First-principles data

We ran r2SCAN on Ga_{Si} (site 6 of 7) in Si7C3Ge4 (space group P1) (substitution level 1/14) and found that its unit cell dimension a is 3.487 Å, its length of lattice vector b is 6.177 Å, its c is 10.87 Å, its mean distance between the dopant and its 3 nearest neighbours is 2.156 Å and its relative variation of the volume per atom is 0.630 %.

We ran HSE06 on Na4MoN2O2 (space group P-1) and found that its unit cell dimension a is 5.847 Å, its length of lattice vector b is 5.880 Å and its c is 8.858 Å.

We ran r²SCAN+D3(BJ) on Bi substituting for Te in MgTe (space group R-3m) (1 in 14) and found that its unit cell dimension a is 4.645 Å, its c is 21.09 Å, its mean distance between the dopant and its 4 nearest neighbours is 2.892 Å and its relative variation of the volume per atom is -0.070 %.

When MgPb2Se3 (magnesium lead selenide) (space group P-3m1) is calculated with HSE06, the unit cell dimension a is 4.185 Å, the c is 20.85 Å, the density ρ is 7.095 g/cm^3, the avg. NN distance rNN is 2.952 Å and the shortest interatomic distance d_min is 2.813 Å.